Computed values

La1 Sb5 Y4 (I4/m); r2SCAN; ΔHf: -1.42 eV atom⁻¹
Bi1 Cd1 P1 Sr2 (Cmc2₁); MACE-MPA-0+D3(BJ) (machine-learned potential); ΔHf: -0.80 eV atom⁻¹